Calculated properties

SiGe in P-6m2 / OFR2 / calculated direct band gap 0.692 eV